First-principles data

* Y2BC2 (I4/mmm): r2SCAN ρ 4.88 g/cm3, signed distance to the hull of all other phases (positive above) 1 meV atom⁻¹, cohesive energy per atom 6.53 eV atom⁻¹, DOS at the Fermi level 0.46 per eV per atom
* Dy2NiMnO6 double perovskite: r²SCAN+U ρ 8.22 g/cm3, signed distance to the hull of all other phases (positive above) -43 meV atom⁻¹
* magnesium zinc sulfide Mg2ZnS3 (Cc): r2SCAN ρ 2.69 g/cm3, signed distance to the hull of all other phases (positive above) 31 meV atom⁻¹, cohesive energy per atom 3.71 eV atom⁻¹
* Fe-Al-Sn compound Fe4AlSn (F-43m): r2SCAN ρ 7.20 g/cm3, signed distance to the hull of all other phases (positive above) 191 meV atom⁻¹, cohesive energy per atom 4.19 eV atom⁻¹, DOS at the Fermi level 0.53 per eV per atom